Formula	Space group	System	Method	Remark	Result	experiment
Mo2IrNiSi2	F-43m	8 GPa	vdW-DF	-	calculated Eg 0.00 eV	-
C7H5NO5	P-1	-	r2SCAN+rVV10	doubtful	electron effective mass m* 3.39 m_e	-
GaS	Cmcm	-	HSE06+D3(BJ)	-	calculated Eg (direct) 2.647 eV; hole effective mass (harmonic mean over directions) 0.448 m_e	GaS (phase not stated): smallest direct gap 3.05 eV (single crystal, 77 K)
SnIBr2	C2/m	-3% equibiaxial strain in (001)	rev-vdW-DF2	-	strain energy Es 5.924 meV/atom; average in-plane normal stress (+ tensile, − compressive) -0.782 GPa	-
Pb2MgMoO6	C2/m	-	HSE06	-	calculated Eg 2.14 eV	-
Sr2Mn4GaSi3	Amm2	-	PBEsol	-	crystal density 5.222 g/cm3; mean nearest-neighbour distance 2.520 Å; cell parameter a 5.660 Å; b-axis length 5.659 Å; unit-cell edge length c 10.90 Å; ⟨d⟩ from the Ga site to its 4 NNs 2.438 Å	-
Fe2Pt3Pd2	C2/m	-	MACE-MPA-0 (machine-learned potential)	-	volume per atom 14.7 Å³ per atom	-
C7H7IO4	P-1	-	r2SCAN+D3(BJ)	doubtful	electron effective mass m* 7.42 m_e	-
MgHf2Ni9	P4/mmm	+2.4% equibiaxial strain in (001)	PBEsol	doubtful	strain energy Es 10.18 meV/atom	-
SnSi2	Pmna	[010] axis strained uniaxially by +2%	HSE06	-	calculated Eg 0.00 eV	-
orthorhombic BaSi2	-	+3.6% equibiaxial strain in (100)	r2SCAN	doubtful	electron effective mass m* 0.48 m_e	-
BaCrF6	Fm-3m	lattice fixed to that of SrCrF6	PBEsol	-	calculated Eg 0.00 eV	-
Mn3Pt7	C2/m	spin polarisation off	PBEsol	-	DOS within ~0.4 eV of EF 1.613 states/eV per atom; E − EFM (FM-initialized reference) 813.7 meV per Mn atom	-
Pb3SnSe3Te	Amm2	(001)-plane biaxial strain: -3%, cell clamped out of plane	r2SCAN	-	strain energy Es 20.75 meV/atom; average in-plane normal stress (+ tensile, − compressive) -3.955 GPa	-
Be2Mg3Se2Te3	R3m	-	r2SCAN	-	volume per atom 26.4 Å³ per atom	-
MoReTe4	P-6m2	-	r2SCAN+rVV10	-	cell parameter a 3.619 Å; unit-cell edge length c 13.82 Å; crystal density 8.399 g/cm3; mean nearest-neighbour distance 2.708 Å; smallest first-neighbour distance of rhenium 2.679 Å; maximum distance from Re to its first-shell neighbors 2.679 Å	-